First-principles data

| compound | system | method | remark | isotropic ¹⁷O hyperfine coupling [MHz] | principal ¹⁷O hyperfine value (smallest in size) [MHz] | principal ¹⁷O hyperfine value (middle in size) [MHz] | principal ¹⁷O hyperfine value (largest in size) [MHz] |
|---|---|---|---|---|---|---|---|
| low-density amorphous structure of InGaZnO4 at 5.24 grams per cubic centimetre | O atom (neighbours Zn at 2.12 Å (which has 4 O), In at 2.12 Å (5 O), In at 2.16 Å (3 O), Zn at 2.27 Å (4 O); 2.98 Å from the defect) at an O vacancy holding one H (charge 0; as H on metal; the missing O was bonded to 1 In, 1 Ga and 1 Zn; nearest metals In at 1.5 Å, Ga at 1.8 Å, Zn at 2.2 Å, Zn at 3.4 Å and Zn at 3.5 Å) | HSE06 on r2SCAN geometries | not checked against measurements; a learned potential made the glass; this form is never the stable one in HSE06 | -57.8 | -49.7 | -50.3 | -73.3 |
| amorphous Ga-Zn-O with Ga:Zn = 1:5 | O atom (neighbours Ga at 1.88 Å (which has 4 O), Ga at 1.93 Å (3 O), Zn at 2.07 Å (4 O), Zn at 2.09 Å (4 O); 3.27 Å from the defect) at an O vacancy holding one H (charge 0; as H on metal; the missing O was bonded to 1 Ga and 2 Zn; nearest metals Ga at 1.8 Å, Zn at 1.9 Å, Zn at 1.9 Å, Zn at 3.2 Å and Zn at 3.3 Å) | DFT-r2SCAN | not checked against measurements; a learned potential made the glass; it may ionize in a larger cell; this form is never the stable one in HSE06 | -101 | -91.0 | -92.0 | -120 |
| amorphous oxide with a metal composition of In:Ga:Zn = 4:2:3 | O atom (neighbours Zn at 1.98 Å (which has 4 O), Zn at 2.03 Å (4 O), In at 2.10 Å (3 O), In at 2.17 Å (4 O); 2.88 Å from the defect) at an O vacancy holding one H (charge 0; as H on metal; the missing O was bonded to 2 In and 1 Zn; nearest metals Zn at 1.8 Å, In at 1.8 Å, In at 3.3 Å, Ga at 3.5 Å and In at 3.5 Å) | LAK on r2SCAN geometries | not checked against measurements; a learned potential made the glass; it may ionize in a larger cell; this form is never the stable one in HSE06 | -75.0 | -63.0 | -63.0 | -99.0 |
| amorphous oxide with a metal composition of In:Ga:Zn = 4:1:1 | O atom (neighbours In at 2.10 Å (which has 4 O), Zn at 2.13 Å (5 O), In at 2.27 Å (6 O), In at 2.29 Å (4 O); 3.31 Å from the defect) at an O vacancy with one H 3.5 Å away (charge 0; as H on metal; the missing O was bonded to 2 In, 1 Ga and 1 Zn; the metals nearest to the vacant site are Zn at 1.9 Å, In at 1.9 Å, Zn at 2.7 Å, In at 2.7 Å and In at 3.5 Å) | LAK on r2SCAN geometries | not checked against measurements; a learned potential made the glass; it may ionize in a larger cell; this form is never the stable one in HSE06 | -64.4 | -55.0 | -55.3 | -83.0 |
| amorphous oxide with a metal composition of In:Ga:Zn = 10:1:1 | O atom (neighbours In at 2.10 Å (which has 4 O), In at 2.11 Å (6 O), In at 2.12 Å (5 O), Zn at 2.49 Å (5 O); 3.54 Å from the defect) at an O vacancy holding one H (charge 0; as H on metal; the missing O was bonded to 2 In and 1 Ga; nearest metals In at 2.1 Å, Ga at 2.2 Å, In at 2.4 Å, Zn at 3.8 Å and In at 3.9 Å) | DFT-r2SCAN | not checked against measurements; a learned potential made the glass; it may ionize in a larger cell; this form is never the stable one in HSE06 | -46.3 | -34.1 | -34.4 | -70.5 |
| amorphous In-Ga oxide (In:Ga = 1:2) | O atom (neighbours Ga at 1.88 Å (which has 3 O), Ga at 1.96 Å (5 O), Ga at 2.13 Å (6 O), In at 2.30 Å (6 O); 3.51 Å from the defect) at an O vacancy holding one H (charge 0; as H on metal; the missing O was bonded to 1 In and 2 Ga; nearest metals Ga at 1.8 Å, Ga at 1.9 Å, In at 2.5 Å, In at 3.3 Å and Ga at 3.4 Å) | DFT-r2SCAN | not checked against measurements; a learned potential made the glass; this form is never the stable one in HSE06 | -52.5 | -42.7 | -43.1 | -71.7 |
| amorphous Ga-Zn oxide (Ga:Zn = 2:1) | O atom (neighbours Ga at 1.86 Å (which has 4 O), Ga at 1.89 Å (4 O), Ga at 2.00 Å (4 O); 2.62 Å from the defect) at an O vacancy (charge +1; the missing O was bonded to 2 Ga and 1 Zn; nearest metals Ga at 1.6 Å, Zn at 1.8 Å, Ga at 3.1 Å, Zn at 3.3 Å and Ga at 3.5 Å) | HSE06 on r2SCAN geometries | not checked against measurements; a learned potential made the glass; this form is never the stable one in HSE06 | -87.0 | -80.0 | -80.0 | -101 |
| amorphous oxide with a metal composition of In:Ga:Zn = 5:1:6 | O atom (neighbours Zn at 1.99 Å (which has 4 O), Zn at 2.00 Å (5 O), Zn at 2.02 Å (5 O), In at 2.09 Å (2 O); 3.21 Å from the defect) at an O vacancy holding one H (charge 0; as H on metal; the missing O was bonded to 2 In and 2 Zn; nearest metals In at 1.6 Å, In at 2.1 Å, Zn at 2.3 Å, Zn at 3.1 Å and Zn at 3.5 Å) | DFT-r2SCAN | not checked against measurements; a learned potential made the glass; it may ionize in a larger cell; this form is never the stable one in HSE06 | -48.1 | -36.3 | -36.6 | -71.5 |